Calculated properties

K2NaNbSe4 in I-42m by PET-MAD-S 1.6 (machine-learned potential) -> E_form -1.29 eV per atom
LaPdMnGe₂ in I-4m2, #119 by SevenNet-l3i5 (machine-learned potential) -> E_form -0.66 eV per atom
In2Al2PSbAs2 in Cmm2 by rSCAN -> E_form -0.42 eV per atom
Rb2HOCl in P21/m by SevenNet-0+D3(BJ) (machine-learned potential) -> E_form -1.71 eV per atom
CuHgSI in Pna2₁, #33 by PET-MAD-S 1.6 (machine-learned potential) -> E_form -0.36 eV per atom
ordered SnPtS₀.₅Se₃.₅ in Cm, #8 by PET-OMat-S (machine-learned potential) (remark: doubtful: it includes the strain energy of another functional's geometry) -> E_form -0.38 eV per atom
CaCu₃Si₄O₁₂ in Im-3, #204 by DFT (LDA) (remark: doubtful: it includes the strain energy of another functional's geometry) -> E_form -2.43 eV per atom
La₂Sc₂N₂O₃ in Cm, #8 by DFT-PBEsol -> E_form -2.52 eV per atom
ordered AlP₀.₇₅As₀.₂₅ in P3m1, #156 by revTPSS (remark: doubtful: it includes the strain energy of another functional's geometry) -> E_form -0.55 eV per atom
ordered Ga₀.₄Al₀.₆P₀.₂As₀.₈ in Imm2, #44 by DFT-r2SCAN -> E_form -0.57 eV per atom
Ba₂CaS₃ in Immm, #71 by PET-MAD-S 1.6 (machine-learned potential) -> E_form -2.43 eV per atom
LaCo2Ga5 in Immm by r2SCAN+rVV10 -> E_form -0.43 eV per atom
Sr₂Pd₃AuSnGe₃ in Cm, #8 by DFT-PBEsol -> E_form -0.68 eV per atom
Ag5AuSn2 in Amm2 by AM05 (remark: doubtful: it includes the strain energy of another functional's geometry) -> E_form 0.01 eV per atom
Sc4Rh5In in P4/mmm by PET-OMAD-S+D3(BJ) (machine-learned potential) -> E_form -0.96 eV per atom
Sc9Bi3C2N in P-3m1 by PET-OMat-S (machine-learned potential) -> E_form -0.78 eV per atom
Ga4B2P4SbAs in C222 by MACE-MPA-0 (machine-learned potential) -> E_form -0.09 eV per atom
ordered PtSe₁.₈Te₀.₂ in Cm, #8 by rVV10 -> E_form -0.35 eV per atom
ZrNb₂Pt in Ama2, #40 by DFT (LDA) (remark: doubtful: it includes the strain energy of another functional's geometry) -> E_form -0.48 eV per atom
Sr₂Sc₄S₅O₃ in Amm2, #38 by MACE-MPA-0 (machine-learned potential) -> E_form -2.43 eV per atom
MgPt4Pd4 in I4/mmm by DFT-r2SCAN -> E_form -0.28 eV per atom
Ti₄BiSb₃ in R3, #146 by DFT-r2SCAN -> E_form -0.44 eV per atom
TaMo2S6 in Cm by vdW-DF3-opt2 (remark: doubtful: it includes the strain energy of another functional's geometry) -> E_form -1.11 eV per atom
BaSr₂Fe₃O₉ in P-3m1, #164 by DFT-PBEsol -> E_form -2.07 eV per atom